First-principles data

* α-Al2O3, defect pair of a carbon dopant on an aluminum site and a carbon dopant on an aluminum site (CAl–CAl), charge +3, spin 1/2, about C1 symmetry, nucleus: O with 4 Al at 1.87 to 2.05 Å, 2.47 Å from the atom with the most spin: HSE06 ¹⁷O A-tensor eigenvalue of smallest magnitude 4.45 MHz, principal component of A(¹⁷O) with the second-largest magnitude 4.55 MHz, principal component of A(¹⁷O) with the largest absolute value -64.7 MHz, core contribution to the ¹⁷O Fermi contact term 19.1 MHz
* monoclinic O2Zr, defect pair of a niobium dopant on a zirconium site and a carbon dopant on an oxygen site (NbZr–CO), charge -2, spin 1/2, on the O site with 4 Zr at a mean 2.21 Å, about C1 symmetry, nucleus: O with 3 Zr at 2.13 to 2.17 Å and 1 Nb at 2.33 Å, 2.33 Å from the atom with the most spin: HSE06 ¹⁷O A-tensor eigenvalue of smallest magnitude -0.21 MHz, principal component of A(¹⁷O) with the second-largest magnitude -1.95 MHz, principal component of A(¹⁷O) with the largest absolute value -6.95 MHz, core contribution to the ¹⁷O Fermi contact term 0.39 MHz
* baddeleyite-type HfO2, defect pair of a silicon dopant on a hafnium site and a lanthanum dopant on a hafnium site (SiHf–LaHf), charge 0, spin 1/2, about C1 symmetry, nucleus: O with 1 Si at 1.74 Å, 1 Hf at 2.26 Å and 1 La at 2.60 Å, 2.1 Å from the atom with the most spin: HSE06 (remark: a lower, rearranged state exists) ¹⁷O A-tensor eigenvalue of smallest magnitude -9.23 MHz, principal component of A(¹⁷O) with the second-largest magnitude -9.63 MHz, principal component of A(¹⁷O) with the largest absolute value -216 MHz, core contribution to the ¹⁷O Fermi contact term 58.8 MHz
* α-quartz SiO2 in P3221, S on O's site next to Sn on Si's site, charge -1, spin 1/2, about C1 symmetry, nucleus: O with 1 Si at 1.57 Å and 1 Sn at 2.00 Å, 2.0 Å from the atom with the most spin: HSE06 ¹⁷O A-tensor eigenvalue of smallest magnitude -14.7 MHz, principal component of A(¹⁷O) with the second-largest magnitude -15.0 MHz, principal component of A(¹⁷O) with the largest absolute value -19.5 MHz, core contribution to the ¹⁷O Fermi contact term 0.43 MHz
* ordered Hf0.5Zr0.5O2 in Pc, No. 7, chromium dopant on a hafnium site (CrHf), polar orthorhombic phase, Hf and Zr in alternate (001) planes, charge -2, spin 2, about C1 symmetry, nucleus: O with 2 Zr at 1.95 to 2.05 Å and 1 Cr at 2.28 Å, 2.28 Å from the atom with the most spin: HSE06 ¹⁷O A-tensor eigenvalue of smallest magnitude -9.24 MHz, principal component of A(¹⁷O) with the second-largest magnitude -9.31 MHz, principal component of A(¹⁷O) with the largest absolute value -12.8 MHz, core contribution to the ¹⁷O Fermi contact term 0.59 MHz
* periclase (MgO), gallium dopant on a magnesium site (GaMg), charge 0, spin 1/2, about Oh symmetry, nucleus: O with 6 Mg at 2.10 to 2.11 Å, 3.64 Å from the atom with the most spin, mean of 8 alike: HSE06 (remark: this charge is never the stable one) ¹⁷O A-tensor eigenvalue of smallest magnitude -4.64 MHz, principal component of A(¹⁷O) with the second-largest magnitude -4.64 MHz, principal component of A(¹⁷O) with the largest absolute value -5.30 MHz, core contribution to the ¹⁷O Fermi contact term -0.10 MHz
* cubic Y2O3 in Ia-3, Ca on Y's site next to Si on Y's site, charge -1, spin 1/2, on the Y site with 6 O at a mean 2.28 Å and the Y site with 6 O at a mean 2.28 Å, about C1 symmetry, nucleus: O with 4 Y at 2.23 to 2.30 Å, 4.25 Å from the atom with the most spin: HSE06 (remark: this charge is never the stable one) ¹⁷O A-tensor eigenvalue of smallest magnitude -13.7 MHz, principal component of A(¹⁷O) with the second-largest magnitude -14.5 MHz, principal component of A(¹⁷O) with the largest absolute value -25.1 MHz, core contribution to the ¹⁷O Fermi contact term 2.19 MHz